SOGGA11 gives P at the C position (PC) in tetragonal Hf$_3$Zr$_2$CN$_4$ (space group I4mm) (1 in 5) a density of states within about 0.4 eV of the Fermi energy of 0.277 states/eV per atom.
HISS gives trigonal BaRuTeO$_6$ (space group P312) a total magnetic moment per atom of 0.2 μB/atom.
DFT (PBEsol) gives rhombohedral CsIF$_6$ (space group R$\bar{3}$) an atomic volume of 20 Å³/atom.
vdW-DF-C09 gives a (110)-oriented surface of tetragonal Ti$_5$Co$_3$Al$_2$ (space group P4/mmm) (8.1 Å film) (remark: doubtful) a work function φ of 3.9 eV.
DFT (PBEsol) gives Zn2Al2InMnS8 (space group C2/m) a total magnetic moment per atom of 0.3 μB/atom.
hybrid DFT (HSE06) gives the (110) surface of CuSn2 (space group Fm-3m) (11.3 Å film) a calculated bandgap of 0.0 eV.
DFT (r2SCAN) gives tetragonal MgLa$_2$Pd$_2$ (space group P4/mbm) a lattice parameter a of 7.896 angstrom and a cell length c of 4.022 angstrom. Experimentally, MgLa2Pd2 (P4/mbm) has a = 7.821, c = 4.075 Å (Mo2FeB2 type).
DFT (r2SCAN) predicts that tetragonal VPO$_5$ (space group P4/nmm) has a calculated E$_g$ (direct) of 2.080 eV.
r2SCAN+SOC predicts that monoclinic Cd$_4$SnS$_3$Te$_2$ (space group Cm) has a density of states within about 0.4 eV of the Fermi energy of 0.144 states/eV per atom.
DFT (PBEsol) predicts that monoclinic HfTiSe$_3$Te (space group P2$_1$/m) (remark: doubtful: the average over energy may be far from the value at the Fermi level itself, and can even change the other way) has a density of states within about 0.4 eV of the Fermi energy of 0.373 states/eV per atom.
HISS predicts that a (100)-oriented surface of orthorhombic LuB$_2$C (space group Pbam) (13.3 Å film) has a work function φ of 3.3 eV.
hybrid DFT (HSE06) gives BaAgVTe3 (space group P21/m) (remark: doubtful) a calculated bandgap of 0.5 eV.